DFT results

crystal	space group	case	experimental value	theory	result
VCuO3	Cmcm, No. 63	-	-	SOGGA	mean atomic volume 13.6 Å³/atom
Co2GeS4	I-42m	on the lattice of Mn2GeS4	-	PBEsol	lowest zone-centre optic mode frequency (negative when imaginary) 128.5 cm-1
AlGaInBAs2N2	P1, No. 1	-	-	PBEsol	mean atomic volume 15.3 Å³/atom
Zn2SSe	R3m, No. 160	+2% (0001) biaxial strain, out-of-plane dimension fixed	-	HSE06	calculated band gap E_g 2.51 eV
Au2K6IBr3	C2, No. 5	-	-	WC	calculated lowest direct bandgap 3.339 eV
AlInZr2	I-4m2, No. 119	-	-	PBEsol	enthalpy of formation -0.36 eV/atom
FeOsRhGe	F-43m	-	-	PBEsol+DMFT	largest long-lived d-shell local moment in the paramagnetic state 2.738 μB; max. instantaneous d moment 2.906 μB
In3Nb2HfTi6	Cmmm, No. 65	-	-	PBEsol	unit-cell parameter a 4.749 Å; b lattice parameter 14.18 Å; cell parameter along the c axis 6.446 Å; ρ 7.617 g/cc; average nearest-neighbor distance 2.808 Å
NbAl3O7	Cmcm, No. 63	-	-	r²SCAN+D3(BJ)-ATM	hole effective mass (harmonic mean over directions) 2.116 m0
Mg5CaN4	C2, No. 5	-	-	PBEsol	electron effective mass m* 0.17 m0
anatase TiO2	I4_1/amd, No. 141	+4.5% shear, axes [001] and [100]	unstrained TiO2 (anatase, I41/amd): electronic permittivity 6.25 (single crystal, from square of refractive index), refractive index 2.6 (at 589 nm, single listed index)	r2SCAN	average high-frequency dielectric constant 6.019; orientationally averaged refractive index in the long-wavelength limit 2.453
PdSi2	Fm-3m, No. 225	-	-	OFR2	mean atomic volume 15.9 Å³/atom